First-principles data

With HSE06 on r²SCAN+rVV10 geometries, we obtain for a freestanding (011)-oriented ZrO2 thin film 8 cation layers thick, cut from the ferroelectric orthorhombic Pca2_1 phase (polar axis: c, surface substitution: O by NH, 3 per face, cell area: 38 Å²) (remark: not checked against measurements; it may have no barrier to the lower form; sensitive to the arrangement of H; only metastable; the k-mesh can miss a band edge) an electron affinity (from the bulk band edge, polarization's positive face) of 0.13 eV and an electron affinity (from the bulk band edge, polarization's negative face) of 1.25 eV.

With HSE06 on r²SCAN+rVV10 geometries, we obtain for a substrate-free Hf0.5Zr0.5O2 film 6 cation layers thick, cut parallel to the (110) plane of the tetragonal P42/nmc crystal (hkl for a 3.6 × 3.6 × 5.2 Å cell, Hf/Zr planes alternating, 1 × (O → 2 F) per face per 26 Å²) (remark: not checked against measurements; it may have no barrier to the lower form; only metastable; the k-mesh can miss a band edge) an electron affinity (from the bulk band edge, face with the higher vacuum level) of 3.46 eV and an electron affinity (from the bulk band edge, face with the lower vacuum level) of 3.39 eV.

With one-shot HSE06 on r²SCAN+rVV10 orbitals and geometries, we obtain for a free-standing (110)-oriented film of polar orthorhombic HfO2 (Pmn21, 5 cation layers thick) (indexing cell: 3.4 × 5.1 × 3.8 Å, adsorbates: none) (remark: not checked against measurements; the k-mesh can miss a band edge) an electron affinity (from the bulk band edge, mean of both faces) of 2.43 eV.